When V_Ge near the HfO₂/Ge(001) interface (in Ge, 3.2 Å from interface 1 (upper Ge(001) face in contact with HfO₂), site coordinated by 4 Ge) is calculated with HSE06 (remark: one site in one model; one charge is only metastable; includes a wider rearrangement of the stack; not converged with the cell's size; this method missed its lab check), the optical (vertical) transition level ε_opt(-2→-1) above the valence band edge of Ge is 0.62 eV, the structural relaxation energy after vertical charging, q = -2 to q = -1 is 0.14 eV and the 1D configuration coordinate offset ΔQ, charge states -1/-2 is 3.3 amu^½ Å.